Computed values

formula	symmetry	case	method	remark	result
SrSi2-type barium disilicide	-	europium replacing barium (EuBa), 1 out of 8	PBEsol	-	net magnetic moment of the simulation cell (spin only) 6.999 μB; largest atomic spin magnetic moment 6.840 μB
magnesium boron nitride	P4/mmm, tetragonal	gallium replacing boron (GaB), 1 out of 8	r2SCAN	-	cell length a 3.087 Å; cell length c 7.972 Å; average distance from the dopant site to its 2 nearest neighbors 1.732 Å; volumetric strain based on volume per atom 1.761 %
HfAlC2	P4/mmm, tetragonal	neutral aluminum-on-hafnium antisite (AlHf), simulation box of 32 atoms	r²SCAN+SOC	-	average DOS within approximately ±0.4 eV of the Fermi level 0.495 states/eV per atom
La2Ni2GeSi	P-6m2	Pt substituting for Ni (next to 3 Ge), 1 in 8	BLYP	doubtful: it includes the strain energy of another functional's geometry	energy of substitution -1.06 eV
V4Cr5	I4/mmm, tetragonal	(110) face, 18.3 Å slab	LDA	-	calculated energy gap 0.00 eV
Au4Ag3CdIn	Cm	-	SevenNet-l3i5 (machine-learned potential)	-	isotropic shear modulus μ (Hill approximation) 7.05 GPa; Young's modulus E in the Hill approximation 20.66 GPa; highest phonon frequency at q = 0 for the cell used in the calculation 133.9 cm-1; ΔE_mix vs. C2/m Au4Ag3In2 and C2/m Au4Ag3Cd2 -0.858 meV per atom; Poisson's ratio (Hill) 0.466; isotropic aggregate VP 2.883 km/s
Hf2Pd3In	P-3m1	-	rev-vdW-DF2	-	average DOS within approximately ±0.4 eV of the Fermi level 0.616 states/eV per atom
Sc5IrZn4	P4/mmm, tetragonal	-	PBEsol	-	bulk modulus 96 GPa